Simulation summary

* isolated Ni adatom on the clean (010) surface of NiSi (space group Pnma, shortest axis b): rev-vdW-DF2 (remark: the same calculation in r2SCAN+rVV10 missed its lab check on barriers; the thin slab distorts; the surface is metastable, as it has a lower form) E_d (hopping, easiest direction) 1.037 eV, hopping diffusion barrier along the second easiest direction 2.103 eV
* layered hexagonal AlN alloyed with Gd (33.3% of the cation sublattice), flat layers imposed, epitaxially strained to the (0001) plane of the wurtzite phase at -2% biaxial strain, single Al₃₂Gd₁₆N₄₈ SQS: GGA-PBEsol (remark: not checked against measurements) cell length a 3.287 Å, c lattice parameter 5.313 Å
* gaseous trifluoroacetylacetone (enol) (Htfac), C atom (bonded to 3 F and C), isolated gas-phase molecule: r2SCAN ΔSCF on r2SCAN+rVV10 geometries C 1s BE (vs. E_vac, one-point calibration to experiment) 298.22 eV, E_B(C 1s) − E_B(C 1s of C bonded to 4 H in gas-phase CH₄) 7.38 eV, C 1s initial-state shift vs. C bound to 4 H in CH₄(g) 7.68 eV, electronic relaxation part of the carbon 1s XPS shift, referenced to C attached to 4 H in CH₄ vapour -0.30 eV
* underdense amorphous InGaZnO₄ of density 4.75 g/cm³, O atom (bonded to 2 Ga and 1 Zn; 2.93 Å from the defect) at an O vacancy holding one H (charge +1; as H on metal; the missing O was bonded to 2 In and 1 Ga; nearest metals Ga at 1.8 Å, In at 2.3 Å, In at 2.7 Å, Zn at 3.2 Å and In at 3.5 Å): LAK on r2SCAN geometries (remark: such values missed their lab check; a learned potential made the glass; the sign means little, as η is near 1) C_Q (e²qQ/h) of ¹⁷O -5.05 MHz
* dissociation of adsorbed C₂H₄ into adsorbed CH₂CH and adsorbed H on the Ru/Si-terminated (110) surface of CsCl-type RuSi: RPBE//rev-vdW-DF2 forward activation barrier from the adsorbed reactant 1.05 eV, E_TS − E(gas-phase reactant) 0.76 eV
* bond-breaking step RhCl(PF₃)₂* → Rh(PF₃)₂* + Cl* on chlorine-precovered rhodium (111), 2.5 Cl nm⁻², slab cell with a surface area of 1.57 nm²: rev-vdW-DF2 (remark: this method missed its lab check on clean surfaces' barriers; it may split as it lands) forward activation barrier from the adsorbed reactant 0.10 eV
* amorphous MoO₃ with 4.1 OH/nm² (model of the native oxide on Mo), tetrakis(dimethylamido)molybdenum adsorbed, in-plane cell area 1.46 nm²: transition-state theory on r2SCAN+rVV10 (remark: not checked against measurements; one patch of a glass that a learned potential made) Arrhenius activation energy of molecular desorption at 250 °C 3.36 eV, log10 of the pre-exponential factor for molecular desorption in s⁻¹ at 250 °C 19.7, log10 of the rate coefficient for molecular desorption in s⁻¹ at 150 °C -20.3, log10 of the rate coefficient for molecular desorption in s⁻¹ at 250 °C -12.7, log10 of the rate coefficient for molecular desorption in s⁻¹ at 350 °C -7.5, log10 of the rate coefficient for molecular desorption in s⁻¹ at 450 °C -3.7
* S on the Si site at the coincidence interface between B20 CoSi(001) and O-terminated α-quartz SiO₂(0001), solute substitution for Si at a distance of 2.3 Å from the interface plane, one solute per 1.54 nm², 8:7 surface-cell coincidence, 0° rotation, strain on SiO₂ 2.9% and 1.8%: r²SCAN (remark: not checked against measurements; an idealized interface, with no sites tried inside the SiO2; the partner has distorted; the host has moments that may be an artifact; the interface was relaxed in a higher electronic state) segregation energy from substitutional solution in the CoSi bulk (negative when the solute is bound) -1.31 eV
* initially bare Al(111), after adsorbing 7.3 Cl per nm², 0.83 nm² cell: r2SCAN+rVV10 (remark: a rebuilt layer, which a real surface needn't reach; from a provisional projection) initial mean ICOHP of intact Al–Al backbonds, surface Al later bonded to 1 added Cl -1.94 eV, avg. ICOHP (Al–Al back bonds, intact), after modification, surface Al bound to 1 added Cl -1.96 eV
* substitutional Mn on the Sc sublattice at the Σ3 (112)/[11̄0] STGB in L1_2 Al₃Sc, Sc-site substitution, d = 0.9 Å from the GB plane, GB area per solute 1.64 nm²: r²SCAN (remark: not checked against measurements) segregation energy from substitutional solution in the Al₃Sc bulk (negative when the solute is bound) -0.29 eV
* the gas-phase reaction GeMe3Et → GeMe2Et + Me: ωB97M-V//PBE0-D3(BJ) bond strength as the dissociation enthalpy at T = 298 K 337.2 kJ mol⁻¹, ΔG (298 K, 1 bar) 287 kJ mol⁻¹, ΔG (500 K, 1 bar) 253 kJ mol⁻¹, ΔG (700 K, 1 bar) 219 kJ mol⁻¹
* the gas-phase dissociative ionization e⁻ + POF3 → POF2 + F⁺ + 2 e⁻: CCSD(T)//ωB97X-D3(BJ) (remark: not checked against measurements) thermochemical onset at 0 K 23.45 eV
* gaseous GeEt3Cl, name: chlorotriethylgermane: B2GP-PLYP-D3(BJ)//ωB97X-D3(BJ) (remark: not checked against measurements) vertical ionisation energy (VIE) 9.64 eV, adiabatic ionization energy (AIE) 8.82 eV
* the gas-phase dissociative electron attachment e⁻ + Mo(NtBu)2(OH)2 → Mo(NtBu)(OH)2 + NtBu⁻: B2GP-PLYP-D3(BJ)//ωB97X-D3(BJ) (remark: not checked against measurements; a ground state's spin is unsure) thermochemical onset at 0 K 4.82 eV
* O-vacancy defect near the interface between Al₂O₃ and GaN(0001), a-Al₂O₃/GaN(0001̄) N-face, interface 2, 1.1 Å into the a-Al₂O₃, site bonded to 3 Al: HSE (remark: one site in one model; this method missed its lab check) isotropic Al-27 hyperfine coupling constant of the atom with the largest spin density, charge state +1 278.2 MHz
* a-Al₂O₃ slab with 7.2 surface OH per nm², reaction O-H* + SiMe2(C2H4CF3)(NMe2) → O-SiMe2(C2H4CF3)* + HNMe2 (SiMe2(C2H4CF3)(NMe2) = (dimethylamino)dimethyl(3,3,3-trifluoropropyl)silane), in-plane cell area 1.11 nm²: r2SCAN+rVV10 (remark: one patch of a glass that a learned potential made; the saddle covers only part of the step; the slab has a lower form) q_B(reacting O, TS) from Bader charge analysis -1.66 e, q_B(reacting H, TS) from Bader charge analysis 0.49 e, q_B(reacting Si, TS) from Bader charge analysis 2.96 e, q_B(reacting N, TS) from Bader charge analysis -1.34 e